DFT results

HISS predicts that a regular Si-Si bond near the SiO2/relaxed Si0.25Ge0.75(001) interface (1.3 Å into the Si0.25Ge0.75 from interface 2, at a site bonded to 1 Ge + 2 O + 1 Si, Fermi level at the VBM of Si0.25Ge0.75) (remark: one site in one model; not checked against measurements) has a formation energy from the neutral site as built (charge 0) of 0.00 eV.

PBEsol ΔSCF on r2SCAN+rVV10 geometries predicts that a C atom (in C5H10O2; bonded to 3 H and C; one of 3 alike) of reacted tBuCOOH (turned into C6H13O2 (with CH3 from the slab, on Si)) on α-cristobalite SiO2(101) surface with 2.4 OSi(CH3)3 and 2.4 OH groups per nm² (surface coverage 0.61 nm⁻²) (remark: not checked against measurements; one of several forms of this termination; other products may be lower) has a core-level C 1s binding-energy shift (relative to C bonded to 3 H and C in gaseous tBuCOOH, a mean over 3 such atoms) of -0.79 eV.

one-shot HSE06 on r2SCAN+rVV10 orbitals and geometries predicts that an isolated slab of 4 cation layers cleaved from bulk brookite TiO2 parallel to (111) (top and bottom surfaces each with 4 H2O added per 74 Å², Miller indices of the 9.2 × 5.4 × 5.1 Å cell) (remark: not checked against measurements; sensitive to the arrangement of H; one-shot gaps come out too wide in this compound; the k-mesh can miss a band edge) has an electron affinity (mean of both faces) of 3.03 eV and a theoretical band gap (counting any surface states) of 4.4 eV.

HSE06 at r2SCAN's lattice predicts that interstitial C next to interstitial C in C in Fd-3m (charge 0, C1 symmetry) (remark: the defect has a further local mode, which wasn't calculated) has a bond length C-C (the shortest at the defect) of 1.282 Å and a bond length C-C (the 4th shortest at the defect) of 1.382 Å.

HSE06 + one-dimensional multiphonon theory predicts that the S_N–Va_Ga center in α-gallium(III) nitride (spin magnetic moments of 3 and 2 μB in charge states +1 and 0, respectively, metastable in charge state 0) (remark: the spin is unsure; the carrier changes its orbital on the way; such values missed their lab check badly, and real capture can be far faster) has a direct multiphonon capture cross-section at 300 K (hole capture at charge 0) of 2e-16 cm², a direct multiphonon capture cross-section at 150 K (hole capture at charge 0) of 1.3e-16 cm², a direct multiphonon capture cross-section at 450 K (hole capture at charge 0) of 3.4e-16 cm², a direct multiphonon capture coefficient at 300 K (hole capture at charge 0) of 2e-09 cm³/s and an activation energy of the capture cross-section near 300 K (hole capture at charge 0) of 0.03 eV.

r2SCAN+rVV10 predicts that sphalerite-type AlN with Zn and Ge occupying 25% and 25% of the cation sublattice, respectively (fully relaxed Al24Zn12Ge12N48 supercell, one special quasi-random structure) has an effective coordination number of Al of 3.9, a mean bond length of Al of 1.885 Å, an effective coordination number of Ge of 3.9, a mean bond length of Ge of 1.872 Å, an effective coordination number of Zn of 3.9 and a mean bond length of Zn of 2.008 Å.

r2SCAN predicts that Ru dissolved in Ni3Si (trinickel silicide) in Pm-3m (chemical potentials bounded by the elemental phases or spontaneous vacancy formation, competing compounds not considered) (remark: not checked against measurements; this route is in doubt) has an equilibrium activation energy of diffusion as an interstitial, from its most stable site (Ni-rich) of 4.81 eV and an equilibrium activation energy of diffusion as an interstitial, from its most stable site (Si-rich) of 5.39 eV.

r2SCAN+rVV10 on rev-vdW-DF2 geometries gives an ordered monolayer of the thiol C11H24OS (R-SH → RS* + ½ H2, R = 11-hydroxyundecyl) on bare Rh(111) (5.36 molecules per nm², 1 per cell) (remark: not checked against measurements) a reaction energy per molecule (from the uncoated surface and the gas, negative if favourable) of -2.90 eV and a work function of the uncoated surface of 5.25 eV.

r2SCAN gives the Al_Ge–P_Ge center in hexagonal germanium oxide (charge 0, C1 symmetry, local vibrational mode: the 7th highest of 12, in a phonon gap) (remark: may lie within the host's longitudinal optical band) a share of the mode's kinetic energy (on the defect's Al) of 0.36, a share of the mode's kinetic energy (on an O 1.73 Å from the defect's Al) of 0.17, a share of the mode's kinetic energy (on an O 1.74 Å from the defect's Al) of 0.15, a share of the mode's kinetic energy (on a nearby Ge) of 0.06 and an angle of the motion from the c axis (for the defect's Al) of 62 degrees.

ωB97M-V//ωB97X-D3(BJ) gives the reactant complex of the gas-phase ligand exchange HfH2F2 + BH3 → HfH3F + BH2F (singlet) (remark: not checked against measurements) an enthalpy at 298 K relative to the separated reactants of -212.4 kJ/mol.

r2SCAN predicts that Ru (ruthenium metal) in Fm-3m (isotropic in-plane tensile strain, (100) orientation, out-of-plane lattice spacing optimized) (remark: not checked against measurements; run without spin, though a magnetic state lies lower at the highest stress; approximate; only a few wavevectors were tested) has a true stress at the first instability (by a soft phonon) of 22.9 GPa and an engineering biaxial strain at the first instability of 5.3 %.

HSE06 (partly with r2SCAN force constants) + T-matrix and Boltzmann transport gives P_i in bixbyite indium sesquioxide in Ia-3 (1×10²⁰ cm⁻³ of defects in the +5 charge state, neglecting phonon-carrier scattering) (remark: the same calculation in r2SCAN missed its lab check on dopants that give free carriers; the defect's scattering is probably a little low; rough, as an atom is too loosely held to be harmonic) a mean phonon-defect scattering rate (0.5 THz) of 2.1 ns⁻¹, a mean phonon-defect scattering rate (1 THz) of 100 ns⁻¹, a mean phonon-defect scattering rate (1.5 THz) of 220 ns⁻¹, a mean phonon-defect scattering rate (2 THz) of 230 ns⁻¹, a mean phonon-defect scattering rate (3 THz) of 230 ns⁻¹ and a mean phonon-defect scattering rate (4 THz) of 220 ns⁻¹.

r2SCAN gives an O atom (bonded to 4 In; 3.24 Å from the defect) at an O vacancy holding one H (charge +1; as H on metal; the missing O was bonded to 4 In; nearest metals In at 2.2 Å, In at 2.4 Å, In at 2.6 Å, In at 2.7 Å and Ga at 2.9 Å) in amorphous In-Ga-O with In:Ga = 3:1 (remark: not checked against measurements; a learned potential made the glass; without the cell's charged background, about 0.2 eV higher per unit of positive charge; with the core hole its sign may differ) an initial-state O 1s binding-energy shift (relative to its element's mean in the defect-free film) of 0.15 eV and an initial-state O 1s binding-energy shift (relative to the same atom without the defect) of 0.07 eV.

r2SCAN gives osmium diffusion by exchange with a vacancy in MoSi2 (molybdenum disilicide) in I4/mmm (on the Mo sublattice, in a pair with one Mo vacancy) (remark: not checked against measurements; may not be converged with the cell's size) a solute-vacancy binding energy (positive if they attract) of 0.26 eV.

r2SCAN+rVV10 gives Y2O3(111) (bixbyite phase, hydroxylated, 3.1 μ-OH/nm²) + 4.1 adsorbed HCl/nm² (simulation cell with a 1.94 nm² cross-section parallel to the surface) (remark: a rebuilt layer, which a real surface needn't reach) a mean Bader charge before the modification (surface Y bonded to 1 Cl of the added atoms) of 2.22 e, a mean Bader charge after the modification (surface Y bonded to 1 Cl of the added atoms) of 2.23 e, a mean length of the intact back bonds to O before the modification (surface Y bonded to 1 Cl of the added atoms) of 2.304 Å and a mean length of the intact back bonds to O after the modification (surface Y bonded to 1 Cl of the added atoms) of 2.331 Å.

HSE06 ΔSCF on r2SCAN+rVV10 geometries predicts that a surface F atom (bonded to Al; 0.1 Å below the adsorbate-free surface's top heavy atom; one of 3 alike) beside intact adsorbed HBr on AlN(0001) surface with three F atoms per four surface Al atoms (surface coverage 1.00 nm⁻²) (remark: its lab check passed, but had no case like this; the slab has an unscreened polarization field; the slab's own field lowers the top's lines by roughly 0.55 eV against the substrate's; at best metastable, as a reacted form is lower; a bond of the surface opens) has a core-level F 1s binding energy (from the vacuum level of the adsorbate-free surface, calibrated to one measured line) of 690.26 eV.

r2SCAN+rVV10 gives the band of the antisymmetric Hf-O stretch of O bonded to three Hf and Ru (the higher in wavenumber of 2 such; one mode per cell) at the reacting site after the step O-H* + RuCp2 → O-Ru(C5H5)* + CpH on hydroxylated monoclinic HfO2(-111), with 2.3 terminal OH and 2.3 bridging OH per nm² (1.3 nm² cell) (remark: such values missed their lab check in r2SCAN+rVV10; the product may have lower forms; less sure, as it couples to atoms that were held) a harmonic wavenumber of 602 cm-1 and a harmonic wavenumber with D in place of H of 599 cm-1.

r2SCAN gives an O atom (bonded to 2 In and 1 Ga; 3.09 Å from the defect) at an O vacancy (charge +2; the missing O was bonded to 3 In; nearest metals In at 2.7 Å, In at 2.7 Å, Ga at 2.8 Å, In at 2.9 Å and In at 3.2 Å) in amorphous In-Ga oxide (In:Ga = 1:1) (remark: not checked against measurements; a learned potential made the glass; without the cell's charged background, about 0.2 eV higher per unit of positive charge; with the core hole its sign may differ) an initial-state O 1s binding-energy shift (relative to its element's mean in the defect-free film) of 0.08 eV and an initial-state O 1s binding-energy shift (relative to the same atom without the defect) of 0.25 eV.

HSE06 gives Cr migration by the interstitial mechanism in BN in F-43m (path: the lowest for long-range travel, charge +2) (remark: not checked against measurements) a lowest principal value of the saddle's elastic dipole less the ground state's orientation average (positive if it expands the crystal) of -19.5 eV, a middle principal value of the saddle's elastic dipole less the ground state's orientation average (positive if it expands the crystal) of -2.0 eV and a highest principal value of the saddle's elastic dipole less the ground state's orientation average (positive if it expands the crystal) of 31.4 eV.

r2SCAN predicts that a Zn atom (bonded to 4 O; 3.77 Å from the defect) at interstitial H (charge -1; as a hydroxyl; nearest metals Zn at 2.4 Å, In at 2.7 Å, In at 2.8 Å, In at 2.8 Å and Ga at 3.4 Å) in amorphous phase of In-Ga-Zn-O with 4:2:3 cation stoichiometry (remark: such values missed their lab check; a learned potential made the glass; it may ionize in a larger cell; metals trap two of the electrons, and in HSE06 such forms are almost never as stable as charge +1; includes a lasting rearrangement of the glass; the sign means little, as η is near 1) has a quadrupole coupling C_Q of ⁶⁷Zn of -14.1 MHz and a field-gradient asymmetry η of 0.94.

HSE06 gives the Al_Mg–N_O center in rocksalt magnesia (lowest formation energy configuration for each q) (remark: the pair may not be bound; not checked against measurements) a relaxation volume (charge +2, Fermi level at the valence band top) of 2.8 Å³ and a relaxation volume (charge +2, Fermi level at the conduction band bottom) of 23.4 Å³.

PBEsol on HSE06 geometries predicts that an O vacancy (charge 0; 3.5 Å into the monoclinic HfO2 from the interface; nearest its centre are Hf at 2.0 Å, Hf at 2.0 Å and Hf at 2.1 Å) in a stack of m-HfO2(001)/a-SiO2 heterostructure (remark: atoms' shifts narrowly missed their lab check; one small model of the interface) has an initial-state Hf 4f binding-energy shift caused by the defect (one atom 2.0 Å from the defect's centre, the lower in value of 2 sorts there) of -0.05 eV, an initial-state Hf 4f binding-energy shift caused by the defect (one atom 2.0 Å from the defect's centre, the higher in value of 2 sorts there) of 0.04 eV, an initial-state Hf 4f binding-energy shift caused by the defect (one atom 2.1 Å from the defect's centre) of -0.25 eV, an initial-state O 1s binding-energy shift caused by the defect (one atom 2.5 Å from the defect's centre) of 0.22 eV, an initial-state O 1s binding-energy shift caused by the defect (one atom 2.7 Å from the defect's centre, the 3rd highest in value of 3 sorts there) of -0.02 eV and an initial-state O 1s binding-energy shift caused by the defect (mean over 2 atoms 2.7 Å from the defect's centre, the 2nd highest in value of 3 sorts there) of 0.08 eV.

LAK ΔSCF on r2SCAN geometries gives an O atom (neighbours In at 2.08 Å (which has 5 O), In at 2.17 Å (5 O), In at 2.18 Å (5 O), In at 2.32 Å (6 O)) in amorphous In-Ga-Zn oxide (In:Ga:Zn = 5:1:6) (defect-free, quenched sample 6) (remark: not checked against measurements; a learned potential made the glass) a core-level O 1s binding-energy shift (relative to its element's mean in the defect-free film) of 0.26 eV.

B3LYP-D4/C-PCM gives the transition state in the aqueous oxidation of the Si-Sb bond of SiH2(OH)-SbH2 (a cluster model of antimony-doped silicon) by H2SO5 (3 further explicit waters, etchant at 1 mol/L, its parts already together, one-step oxidation; at this point: Si-O forms, Sb-O forms, Si-Sb breaks, O-O breaks and 2 H transfers) a Si-Sb distance (bond to the leaving group) of 2.612 Å, a magnitude of the imaginary frequency of 472 cm-1, a Si-O distance (forming bond) of 2.079 Å and an angle between the forming bond and the bond to the leaving group of 85 degrees.